DFT results

## AcCuSb2 (space group P4/nmm)
r2SCAN+rVV10 results
density: 8.35 g/cm³
energy above competing phases: -11 meV/atom
cohesive energy: 4.20 eV/atom
states at Fermi level: 0.37 per eV per atom

## ordered Na0.5Li0.5NbO3 (space group #146)
r2SCAN+rVV10 results
density: 4.59 g/cm³
energy above competing phases: 18 meV/atom
cohesive energy: 6.13 eV/atom

## NaMn2O4 (space group #10)
r2SCAN+U results
density: 3.82 g/cm³

## AgRh(CO3)2 (space group #167)
r2SCAN+D4 results
density: 5.10 g/cm³
energy above competing phases: -8 meV/atom

## ordered In0.5Ga0.5SiTe3 (space group #146)
r2SCAN+rVV10 results
density: 5.55 g/cm³
energy above competing phases: 22 meV/atom
cohesive energy: 3.27 eV/atom

## LiLuSi (space group #189)
DFT (r2SCAN) results
density: 6.23 g/cm³
energy above competing phases: -53 meV/atom
cohesive energy: 4.15 eV/atom
states at Fermi level: 0.07 per eV per atom

## KTl4S2I (space group #140)
r2SCAN+rVV10 results
density: 7.17 g/cm³
cohesive energy: 2.94 eV/atom

## LiNbSiAs (space group #129)
DFT (r2SCAN) results
density: 5.49 g/cm³
energy above competing phases: 75 meV/atom
cohesive energy: 4.52 eV/atom
states at Fermi level: 0.42 per eV per atom

## KAcO2 (space group #166)
DFT (r2SCAN) results
density: 6.14 g/cm³
energy above competing phases: -88 meV/atom
cohesive energy: 5.29 eV/atom

## LiCaSb (space group #62)
optB86b-vdW results
density: 3.89 g/cm³
energy above competing phases: -89 meV/atom

## Ti3Mo2Si3N (space group P63/mcm)
DFT (r2SCAN) results
density: 5.98 g/cm³
energy above competing phases: -24 meV/atom
cohesive energy: 5.87 eV/atom
states at Fermi level: 0.44 per eV per atom

## KScBrCl2 (space group #63)
r2SCAN+rVV10 results
density: 2.89 g/cm³
energy above competing phases: 41 meV/atom
cohesive energy: 3.97 eV/atom
states at Fermi level: 0.39 per eV per atom

## In3PO4 (space group #1)
DFT (r2SCAN) results
density: 5.24 g/cm³
energy above competing phases: 108 meV/atom
cohesive energy: 4.33 eV/atom

## LiAlS2 (space group Pmc21)
DFT (r2SCAN) results
density: 2.06 g/cm³
energy above competing phases: 10 meV/atom

## CaPtAs (space group #109)
DFT (r2SCAN) results
density: 8.07 g/cm³
energy above competing phases: -72 meV/atom
cohesive energy: 4.70 eV/atom
states at Fermi level: 0.30 per eV per atom

## InMoO4 (space group #12)
r2SCAN+rVV10 results
density: 6.44 g/cm³
energy above competing phases: 28 meV/atom
cohesive energy: 5.35 eV/atom

## Li4BaN2 (space group #47)
DFT (r2SCAN) results
density: 3.07 g/cm³
energy above competing phases: 19 meV/atom
cohesive energy: 3.03 eV/atom

## KGe2Br5 (space group #140)
r2SCAN+rVV10 results
density: 4.12 g/cm³
energy above competing phases: 2 meV/atom
cohesive energy: 2.99 eV/atom

## ThTeSe (space group #62)
r2SCAN+rVV10 results
density: 8.66 g/cm³
energy above competing phases: -86 meV/atom
cohesive energy: 5.67 eV/atom

## DyRh3B2 (space group P6/mmm)
DFT (r2SCAN) results
density: 10.47 g/cm³
energy above competing phases: -3 meV/atom
states at Fermi level: 0.35 per eV per atom

## BaPH (space group R3m)
DFT (r2SCAN) results
density: 3.76 g/cm³
energy above competing phases: -70 meV/atom
cohesive energy: 3.50 eV/atom

## chalcopyrite copper aluminum disulfide (space group #122)
DFT (r2SCAN) results
density: 3.49 g/cm³
energy above competing phases: -63 meV/atom
lab value: density = 3.47 g/cm³ (chalcopyrite)

## BaAgAu (space group #187)
DFT (r2SCAN) results
density: 8.46 g/cm³
energy above competing phases: -8 meV/atom
cohesive energy: 3.36 eV/atom
states at Fermi level: 0.30 per eV per atom

## La3Ru2Ge3 (space group #63)
DFT (r2SCAN) results
density: 7.54 g/cm³
energy above competing phases: 81 meV/atom
cohesive energy: 5.23 eV/atom
states at Fermi level: 0.68 per eV per atom

## CsTl7 (space group R-3m)
DFT (r2SCAN) results
density: 9.18 g/cm³
cohesive energy: 1.93 eV/atom
states at Fermi level: 0.50 per eV per atom

## NbPtSi (space group #62)
DFT (r2SCAN) results
density: 11.52 g/cm³
energy above competing phases: -108 meV/atom
cohesive energy: 6.46 eV/atom
states at Fermi level: 0.49 per eV per atom

## ordered Na0.25Li0.75I (space group #4)
r2SCAN+rVV10 results
density: 3.32 g/cm³
cohesive energy: 2.84 eV/atom

## RbBr5 (space group #194)
r2SCAN+rVV10 results
density: 3.64 g/cm³
energy above competing phases: 75 meV/atom
cohesive energy: 2.01 eV/atom

## HfTaNb4 (space group #123), non-spin-polarized
DFT (r2SCAN) results
density: 10.84 g/cm³
states at Fermi level: 1.548 per eV per atom

## KPb2 (space group #74)
DFT (r2SCAN) results
density: 6.96 g/cm³
cohesive energy: 2.41 eV/atom
states at Fermi level: 0.491 per eV per atom

## Sc2TcRh (space group #225)
DFT (r2SCAN) results
density: 7.26 g/cm³
energy above competing phases: 125 meV/atom
cohesive energy: 5.48 eV/atom
states at Fermi level: 0.85 per eV per atom

## W(PO4)N (space group Cc)
DFT (r2SCAN) results
density: 5.46 g/cm³
energy above competing phases: 46 meV/atom
cohesive energy: 5.81 eV/atom